Relaxed structures from a DFT study of interstitial Ag at the Te core of the Frank partial of interstitial type in CdTe (F-43m)

They can include metastable forms and reference structures, such as a clean host or a free molecule. Learned potentials proposed many of the starting structures, and made any amorphous part.

The host after the guest has left (312 Cd and 312 Te atoms), relaxed in r2SCAN:
624
Lattice="24.1519 -24.6526 0.0031 23.9229 24.6526 -0.1369 0 0 18.5481" pbc="T T T"
Cd 33.395 -11.359 -0.053
Cd 41.629 2.28 -0.089
Te 33.547 3.314 -0.067
Cd 28.047 4.227 -0.052
Cd 35.852 5.059 -0.067
Te 19.871 7.127 -0.056
Te 28.049 7.084 -0.082
Cd 22.597 8.006 -0.069
Cd 30.725 8.109 -0.106
Te 22.677 10.856 -0.09
Te 30.766 10.983 -0.118
Cd 25.373 11.79 -0.103
Cd 17.402 12.172 -0.069
Cd 25.482 -22.24 0.019
Cd 27.925 -18.451 -0.011
Te 27.925 -15.631 -0.022
Cd 30.618 -14.793 -0.015
Te 14.677 -12.507 -0.005
Te 30.63 -11.973 -0.03
Te 22.632 -11.832 -0.03
Cd 17.235 -11.222 -0.018
Cd 25.303 -10.863 -0.032
Te 9.508 -9.472 -0.001
Te 33.356 -8.508 -0.039
Te 17.329 -8.372 -0.022
Cd 12.023 -8.08 0.04
Te 25.341 -8.022 -0.036
Cd 36.134 -7.962 -0.017
Cd 19.922 -7.17 -0.03
Cd 28.047 -7.129 -0.035
Cd 6.774 -5.1 0.03
Te 36.081 -5.084 0.024
Te 19.955 -4.309 -0.037
Te 28.106 -4.278 -0.032
Cd 30.847 -3.442 -0.025
Cd 22.633 -3.321 -0.035
Te 6.717 -2.278 -0.01
Cd 4.057 -1.382 0.008
Te 30.865 -0.554 0.005
Te 22.624 -0.463 -0.048
Cd 16.987 0.307 0.026
Cd 33.591 0.347 -0.014
Cd 25.345 0.447 -0.03
Te 3.973 1.437 0.047
Te 17.012 3.32 0.034
Te 25.324 3.301 -0.05
Cd 19.74 4.245 -0.025
Te 11.853 8.471 0.022
Cd 14.678 8.753 -0.017
Te 14.624 11.62 -0.037
Te 12.161 -5.247 0.075
Cd 11.78 5.707 0.406
Cd 37.718 1.988 1.071
Cd 40.484 -1.377 2.022
Cd 13.079 -0.954 1.964
Te 43.102 -2.35 2.121
Cd 8.17 -1.241 2.136
Cd 45.49 2.391 2.144
Cd 24.103 23.218 2.149
Te 40.232 -5.817 2.187
Cd 42.984 -5.156 2.174
Te 40.318 1.406 2.217
Te 8.225 1.583 2.184
Cd 32.144 4.279 2.247
Te 37.389 4.521 2.232
Cd 39.947 5.778 2.152
Te 32.107 7.182 2.211
Cd 26.677 8.016 2.236
Cd 34.56 8.692 2.159
Te 26.732 10.865 2.216
Te 18.641 11.061 2.247
Te 34.687 11.539 2.181
Cd 21.372 11.856 2.229
Cd 29.399 11.895 2.201
Te 21.407 14.691 2.205
Te 29.459 14.747 2.19
Cd 24.1 15.595 2.195
Cd 16.084 16.021 2.221
Cd 32.043 15.974 2.185
Te 24.098 18.426 2.173
Cd 26.752 19.41 2.179
Te 24.198 -23.263 2.296
Te 21.38 -19.445 2.3
Cd 24.007 -18.432 2.296
Te 15.999 -16.057 2.307
Te 31.921 -15.781 2.296
Te 23.957 -15.604 2.294
Cd 18.595 -14.891 2.293
Cd 26.617 -14.647 2.29
Te 34.683 -12.348 2.296
Te 18.641 -12.055 2.292
Te 26.632 -11.817 2.289
Cd 13.283 -11.732 2.317
Cd 29.337 -10.958 2.289
Cd 21.259 -10.932 2.288
Te 37.426 -9.06 2.298
Te 13.425 -8.893 2.342
Te 21.308 -8.084 2.282
Te 29.365 -8.121 2.287
Cd 15.933 -7.501 2.285
Cd 32.114 -7.377 2.279
Cd 23.98 -7.093 2.283
Te 8.229 -5.853 2.316
Te 15.994 -4.642 2.253
Te 32.142 -4.508 2.295
Te 24.029 -4.243 2.276
Cd 18.564 -3.403 2.287
Cd 26.738 -3.331 2.286
Te 2.814 -2.409 2.316
Te 34.894 -0.891 2.349
Te 18.537 -0.517 2.283
Te 26.76 -0.475 2.284
Cd 29.486 0.425 2.32
Cd 21.233 0.462 2.269
Cd 5.5 2.371 2.251
Te 21.194 3.325 2.271
Te 29.447 3.291 2.268
Te 12.843 3.987 2.324
Cd 23.928 4.223 2.27
Cd 15.604 4.568 2.262
Te 5.045 5.18 2.29
Cd 7.689 6.057 2.288
Te 23.971 7.074 2.25
Te 15.836 7.485 2.28
Cd 18.59 8.204 2.259
Cd 10.522 9.489 2.317
Cd 13.34 12.728 2.283
Cd 10.745 -4.441 2.38
Cd 34.925 -3.831 2.359
Te 10.73 -1.733 3.123
Cd 37.068 0.022 4.004
Te 39.04 -2.055 4.351
Te 14.598 -0.919 4.434
Cd 11.826 5.579 4.374
Cd 38.909 -4.841 4.506
Te 6.776 -2.24 4.467
Cd 44.373 -1.422 4.45
Te 4.023 1.435 4.503
Te 44.259 1.386 4.46
Te 17.034 3.365 4.539
Te 41.372 5.081 4.481
Te 35.958 7.919 4.477
Cd 30.729 8.109 4.531
Cd 38.483 9.286 4.491
Te 22.682 10.861 4.548
Te 30.765 10.981 4.519
Cd 25.378 11.796 4.534
Cd 33.296 12.331 4.504
Te 25.424 14.637 4.514
Te 17.371 14.988 4.541
Cd 28.089 15.638 4.507
Cd 20.117 15.696 4.523
Te 20.119 18.514 4.493
Te 28.098 18.475 4.487
Cd 22.803 19.405 4.492
Te 22.845 22.233 4.469
Cd 25.526 -22.247 4.557
Te 25.295 -19.422 4.608
Cd 20.06 -18.518 4.618
Cd 27.933 -18.457 4.604
Te 19.991 -15.704 4.616
Te 27.92 -15.635 4.604
Cd 30.613 -14.801 4.604
Cd 22.624 -14.66 4.61
Te 14.684 -12.523 4.628
Te 30.626 -11.978 4.61
Te 22.627 -11.826 4.61
Cd 33.379 -11.32 4.616
Cd 17.239 -11.23 4.607
Cd 25.298 -10.859 4.607
Te 9.508 -9.483 4.642
Te 33.354 -8.48 4.609
Te 17.338 -8.381 4.587
Te 25.34 -8.018 4.605
Cd 36.137 -7.956 4.622
Cd 19.932 -7.185 4.603
Cd 28.046 -7.124 4.607
Cd 6.783 -5.06 4.603
Te 19.978 -4.323 4.589
Te 28.105 -4.273 4.609
Cd 14.624 -3.816 4.599
Cd 30.848 -3.443 4.616
Cd 22.652 -3.322 4.595
Cd 4.108 -1.389 4.617
Te 30.863 -0.555 4.647
Te 22.654 -0.463 4.578
Cd 33.588 0.347 4.629
Cd 17.143 0.425 4.596
Cd 25.371 0.45 4.602
Cd 41.609 2.28 4.564
Te 25.335 3.304 4.587
Te 33.546 3.314 4.572
Cd 28.056 4.23 4.586
Cd 19.78 4.261 4.577
Te 9.035 5.147 4.596
Cd 35.85 5.062 4.572
Te 19.876 7.137 4.58
Te 28.053 7.086 4.555
Cd 22.605 8.012 4.57
Te 11.839 8.383 4.589
Cd 14.653 8.734 4.572
Te 14.609 11.599 4.601
Cd 17.388 12.158 4.561
Cd 12.039 -8.128 4.678
Te 12.162 -5.298 4.702
Te 36.083 -5.078 4.664
Cd 9.132 2.357 4.769
Cd 37.707 1.993 5.679
Cd 12.86 -0.479 6.577
Cd 40.477 -1.378 6.669
Te 11.489 2.094 6.737
Te 40.226 -5.822 6.825
Cd 42.977 -5.158 6.814
Te 43.094 -2.352 6.769
Cd 8.068 -1.406 6.781
Cd 45.533 2.384 6.754
Te 12.983 4.471 6.831
Cd 39.939 5.782 6.794
Cd 34.561 8.683 6.802
Te 34.686 11.528 6.822
Cd 29.399 11.897 6.837
Te 21.402 14.683 6.841
Te 29.456 14.749 6.826
Cd 24.095 15.59 6.83
Cd 32.032 15.999 6.809
Te 24.106 18.422 6.807
Cd 26.763 19.407 6.799
Cd 24.127 23.233 6.772
Te 24.25 -23.247 6.876
Te 21.378 -19.452 6.931
Te 29.203 -19.424 6.93
Cd 24 -18.433 6.918
Te 31.909 -15.791 6.925
Te 23.957 -15.606 6.926
Cd 18.589 -14.886 6.933
Cd 26.617 -14.651 6.92
Te 34.682 -12.396 6.917
Te 18.633 -12.05 6.931
Te 26.629 -11.819 6.925
Cd 29.332 -10.957 6.924
Cd 21.254 -10.931 6.93
Te 37.42 -9.073 6.934
Te 21.303 -8.082 6.927
Te 29.366 -8.119 6.927
Cd 15.959 -7.559 6.912
Cd 32.115 -7.37 6.936
Cd 23.975 -7.09 6.923
Te 8.192 -5.828 6.929
Te 16.054 -4.7 6.876
Te 32.146 -4.502 6.939
Te 24.024 -4.239 6.921
Cd 18.601 -3.405 6.906
Cd 26.735 -3.328 6.928
Te 2.839 -2.408 6.918
Te 18.598 -0.515 6.874
Te 26.753 -0.473 6.933
Cd 21.285 0.47 6.899
Te 40.294 1.404 6.865
Cd 5.066 2.415 6.915
Te 21.2 3.332 6.896
Te 29.446 3.291 6.91
Cd 23.936 4.227 6.903
Cd 32.144 4.276 6.888
Cd 15.947 4.514 6.896
Te 37.386 4.515 6.87
Cd 7.736 6.053 6.913
Te 23.974 7.077 6.888
Te 32.106 7.179 6.851
Te 15.797 7.44 6.906
Cd 26.682 8.018 6.873
Cd 18.572 8.187 6.893
Cd 10.517 9.426 6.891
Te 26.732 10.867 6.854
Te 18.626 11.044 6.881
Cd 21.361 11.845 6.864
Cd 13.333 12.717 6.921
Cd 16.077 16.015 6.857
Te 15.993 -16.053 6.953
Cd 13.292 -11.77 6.955
Te 13.445 -8.933 6.977
Cd 10.727 -4.442 6.963
Cd 34.929 -3.82 6.999
Te 34.911 -0.879 6.989
Cd 29.48 0.425 6.961
Te 7.685 1.39 6.953
Te 10.662 -1.744 7.709
Cd 37.065 0.031 8.683
Te 14.689 -0.994 8.844
Te 39.033 -2.061 8.995
Cd 38.907 -4.848 9.148
Cd 44.392 -1.421 9.084
Te 44.291 1.389 9.077
Cd 9.365 2.262 9.081
Te 41.376 5.081 9.114
Cd 11.725 5.705 9.108
Te 35.961 7.913 9.12
Cd 38.481 9.291 9.142
Cd 33.291 12.338 9.136
Cd 28.078 15.627 9.142
Te 20.127 18.516 9.127
Te 28.076 18.463 9.127
Cd 22.812 19.411 9.122
Te 22.87 22.241 9.094
Cd 25.392 -22.243 9.242
Te 25.271 -19.416 9.242
Cd 27.906 -18.445 9.236
Te 27.914 -15.626 9.242
Cd 30.608 -14.793 9.234
Cd 22.626 -14.663 9.245
Te 30.628 -11.976 9.242
Te 22.626 -11.829 9.247
Cd 25.296 -10.86 9.242
Te 33.356 -8.519 9.247
Te 17.337 -8.385 9.244
Te 25.336 -8.019 9.243
Cd 19.927 -7.176 9.247
Cd 28.042 -7.124 9.244
Te 19.966 -4.31 9.24
Te 28.102 -4.273 9.248
Cd 14.631 -3.873 9.177
Cd 22.644 -3.319 9.24
Te 6.745 -2.288 9.181
Te 22.633 -0.459 9.242
Cd 17.193 0.348 9.195
Te 3.861 1.393 9.227
Cd 41.64 2.282 9.179
Te 17.081 3.318 9.23
Te 25.324 3.304 9.23
Te 33.546 3.312 9.213
Cd 28.048 4.227 9.225
Cd 19.825 4.258 9.225
Te 9.022 5.058 9.219
Cd 35.855 5.052 9.216
Te 19.867 7.134 9.216
Te 28.05 7.084 9.193
Cd 22.599 8.01 9.203
Cd 30.726 8.108 9.169
Te 11.844 8.471 9.234
Cd 14.676 8.727 9.229
Te 22.673 10.858 9.186
Te 30.763 10.982 9.156
Te 14.619 11.594 9.234
Cd 25.371 11.79 9.171
Cd 17.396 12.162 9.199
Te 25.414 14.631 9.152
Te 17.373 14.99 9.177
Cd 20.12 15.698 9.159
Cd 20.064 -18.517 9.251
Te 19.991 -15.703 9.25
Te 14.679 -12.518 9.288
Cd 33.395 -11.372 9.253
Cd 17.238 -11.235 9.254
Te 9.496 -9.476 9.265
Cd 12.04 -8.152 9.288
Cd 36.132 -7.966 9.258
Te 12.158 -5.323 9.279
Cd 6.764 -5.1 9.252
Te 36.08 -5.089 9.299
Cd 30.844 -3.442 9.256
Cd 4.082 -1.427 9.254
Te 30.86 -0.554 9.286
Cd 33.586 0.346 9.265
Cd 25.356 0.45 9.252
Cd 37.734 1.981 10.371
Te 11.865 1.96 11.067
Cd 40.488 -1.378 11.299
Cd 13.469 -0.523 11.26
Cd 42.982 -5.16 11.45
Te 43.107 -2.353 11.399
Te 7.821 1.484 11.399
Cd 45.478 2.387 11.417
Te 13.009 4.487 11.417
Cd 39.953 5.778 11.434
Cd 34.558 8.696 11.436
Te 24.1 18.425 11.447
Cd 26.757 19.405 11.448
Cd 24.125 23.217 11.422
Te 29.187 -19.438 11.543
Te 31.918 -15.791 11.541
Te 40.231 -5.829 11.462
Te 16.012 -4.685 11.515
Cd 8.001 -1.305 11.484
Te 40.345 1.406 11.494
Cd 5.164 2.396 11.498
Te 29.443 3.292 11.547
Cd 32.141 4.279 11.525
Te 37.396 4.521 11.513
Cd 15.948 4.553 11.546
Cd 7.706 6.061 11.524
Te 23.964 7.071 11.524
Te 32.106 7.183 11.488
Cd 26.673 8.013 11.51
Cd 18.589 8.2 11.541
Te 26.729 10.862 11.489
Te 18.628 11.052 11.523
Te 34.682 11.543 11.457
Cd 21.363 11.85 11.506
Cd 29.396 11.894 11.474
Te 21.4 14.686 11.48
Te 29.453 14.748 11.461
Cd 24.094 15.593 11.47
Cd 16.074 16.008 11.496
Cd 32.036 15.978 11.452
Te 24.187 -23.264 11.565
Te 21.372 -19.448 11.571
Cd 23.996 -18.432 11.565
Te 16.001 -16.056 11.594
Te 23.953 -15.605 11.566
Cd 18.597 -14.888 11.574
Cd 26.611 -14.646 11.56
Te 34.686 -12.437 11.574
Te 18.637 -12.052 11.574
Te 26.628 -11.817 11.561
Cd 13.279 -11.731 11.604
Cd 29.332 -10.958 11.56
Cd 21.257 -10.93 11.568
Te 37.417 -9.085 11.569
Te 13.411 -8.889 11.634
Te 21.302 -8.081 11.566
Te 29.363 -8.122 11.561
Cd 15.939 -7.543 11.555
Cd 32.114 -7.386 11.562
Cd 23.975 -7.091 11.563
Te 8.199 -5.844 11.571
Cd 10.772 -4.572 11.604
Te 32.14 -4.517 11.572
Te 24.022 -4.24 11.561
Cd 34.921 -3.838 11.634
Cd 18.567 -3.407 11.558
Cd 26.732 -3.33 11.567
Te 2.841 -2.412 11.586
Te 34.887 -0.899 11.625
Te 18.515 -0.515 11.568
Te 26.749 -0.474 11.574
Cd 29.476 0.426 11.6
Cd 21.222 0.456 11.557
Te 21.18 3.322 11.564
Cd 23.922 4.219 11.55
Te 15.815 7.464 11.559
Cd 10.541 9.378 11.622
Cd 13.329 12.704 11.556
Te 10.821 -1.721 11.734
Cd 37.059 0.018 13.28
Te 39.035 -2.058 13.622
Cd 44.387 -1.423 13.723
Te 22.863 22.235 13.743
Cd 38.907 -4.846 13.778
Cd 14.642 -3.845 13.846
Te 14.536 -0.999 13.801
Te 3.934 1.421 13.841
Te 44.285 1.386 13.753
Cd 41.633 2.276 13.845
Te 33.548 3.315 13.846
Cd 35.851 5.067 13.848
Te 41.381 5.076 13.759
Te 28.048 7.084 13.829
Te 35.958 7.924 13.753
Cd 22.596 8.005 13.843
Cd 30.724 8.11 13.805
Cd 38.481 9.299 13.773
Te 22.677 10.855 13.822
Te 30.764 10.985 13.793
Cd 25.373 11.792 13.808
Cd 17.363 12.137 13.842
Cd 33.292 12.344 13.778
Te 25.421 14.634 13.787
Te 17.359 14.969 13.815
Cd 28.086 15.633 13.782
Cd 20.105 15.688 13.798
Te 20.121 18.508 13.767
Te 28.091 18.472 13.767
Cd 22.805 19.405 13.768
Cd 25.448 -22.251 13.864
Te 25.284 -19.422 13.876
Cd 20.068 -18.518 13.898
Cd 27.92 -18.451 13.869
Te 19.995 -15.704 13.894
Te 27.917 -15.631 13.873
Cd 30.61 -14.802 13.855
Cd 22.63 -14.662 13.889
Te 14.679 -12.51 13.918
Te 30.631 -11.98 13.871
Te 22.628 -11.828 13.886
Cd 33.398 -11.363 13.889
Cd 17.237 -11.223 13.891
Cd 25.299 -10.862 13.883
Te 9.497 -9.465 13.915
Te 33.357 -8.515 13.88
Te 17.326 -8.374 13.882
Cd 12.011 -8.072 13.947
Te 25.338 -8.021 13.88
Cd 36.134 -7.967 13.893
Cd 19.92 -7.175 13.884
Cd 28.044 -7.128 13.882
Cd 6.782 -5.093 13.893
Te 36.081 -5.089 13.936
Te 19.956 -4.312 13.877
Te 28.102 -4.276 13.885
Cd 30.844 -3.445 13.888
Cd 22.634 -3.32 13.876
Te 6.803 -2.267 13.853
Cd 4.124 -1.399 13.893
Te 30.858 -0.556 13.922
Te 22.616 -0.461 13.879
Cd 33.582 0.348 13.902
Cd 17.076 0.357 13.9
Cd 25.34 0.447 13.886
Cd 8.846 2.259 13.869
Te 17.005 3.337 13.907
Te 25.319 3.301 13.871
Cd 19.765 4.248 13.885
Cd 28.043 4.227 13.863
Te 8.9 5.091 13.868
Cd 11.691 5.32 13.936
Te 19.864 7.127 13.859
Te 11.819 8.206 13.889
Cd 14.61 8.696 13.891
Te 14.584 11.559 13.874
Te 12.109 -5.229 13.998
Te 11.651 1.87 14.106
Cd 11.548 -0.995 14.333
Cd 37.714 1.993 14.945
Cd 40.478 -1.38 15.936
Te 43.096 -2.354 16.035
Te 40.225 -5.825 16.096
Cd 42.976 -5.16 16.086
Te 40.298 1.401 16.135
Cd 45.548 2.381 16.06
Te 37.39 4.513 16.142
Cd 39.943 5.781 16.067
Te 32.105 7.183 16.123
Cd 26.674 8.012 16.147
Cd 34.557 8.695 16.073
Te 26.729 10.862 16.126
Te 34.686 11.543 16.092
Cd 21.368 11.854 16.14
Cd 29.396 11.894 16.112
Te 21.407 14.69 16.114
Te 29.453 14.747 16.102
Cd 24.101 15.596 16.105
Cd 16.073 16.012 16.131
Cd 32.03 15.988 16.1
Te 24.114 18.428 16.083
Cd 26.771 19.416 16.088
Cd 24.14 23.232 16.051
Te 24.267 -23.247 16.221
Te 21.389 -19.454 16.209
Te 29.181 -19.41 16.203
Cd 24.011 -18.436 16.2
Te 15.998 -16.054 16.225
Te 31.909 -15.735 16.191
Te 23.965 -15.608 16.203
Cd 18.592 -14.882 16.209
Cd 26.627 -14.657 16.203
Te 34.691 -12.449 16.191
Te 18.634 -12.046 16.211
Te 26.634 -11.825 16.198
Cd 13.277 -11.717 16.23
Cd 29.338 -10.967 16.193
Cd 21.255 -10.929 16.205
Te 37.416 -9.078 16.206
Te 21.3 -8.081 16.201
Te 29.368 -8.127 16.196
Cd 15.941 -7.535 16.206
Cd 32.116 -7.376 16.195
Cd 23.973 -7.091 16.197
Te 8.175 -5.834 16.235
Te 16.017 -4.682 16.179
Te 32.146 -4.508 16.206
Te 24.018 -4.241 16.195
Cd 18.562 -3.388 16.192
Cd 26.729 -3.332 16.202
Te 2.859 -2.398 16.21
Cd 8.057 -1.396 16.212
Te 18.493 -0.506 16.223
Te 26.747 -0.476 16.203
Cd 29.474 0.425 16.234
Cd 21.195 0.454 16.191
Te 7.665 1.411 16.226
Cd 5.057 2.429 16.208
Te 21.165 3.321 16.202
Te 29.444 3.29 16.181
Cd 23.906 4.216 16.186
Cd 32.142 4.279 16.159
Cd 7.692 6.126 16.183
Te 23.966 7.069 16.161
Te 15.82 7.476 16.202
Cd 18.588 8.206 16.18
Cd 10.55 9.353 16.181
Te 18.633 11.059 16.158
Cd 13.329 12.713 16.196
Te 13.408 -8.876 16.257
Cd 10.687 -4.449 16.339
Cd 34.928 -3.826 16.269
Te 34.907 -0.885 16.255
Cd 15.88 4.54 16.278
Te 12.957 4.633 16.487
Te 10.75 -1.669 16.851
Te 11.997 2.073 17.035
Cd 37.067 0.029 17.936
Te 14.467 -0.896 18.175
Cd 9.332 2.48 18.205
Te 39.034 -2.06 18.263
Cd 38.907 -4.847 18.418
Cd 44.388 -1.422 18.352
Te 44.281 1.388 18.365
Te 41.381 5.079 18.388
Te 35.96 7.919 18.387
Cd 38.479 9.301 18.405
Cd 33.295 12.34 18.412
Te 25.419 14.632 18.425
Cd 28.082 15.631 18.422
Cd 20.125 15.703 18.433
Te 20.128 18.52 18.4
Te 28.082 18.467 18.412
Cd 22.812 19.412 18.397
Te 22.864 22.24 18.363
Te 25.285 -19.415 18.526
Cd 20.071 -18.52 18.526
Te 19.997 -15.706 18.523
Cd 22.631 -14.665 18.52
Cd 14.631 -3.722 18.466
Te 9.023 5.237 18.5
Te 17.379 15.001 18.451
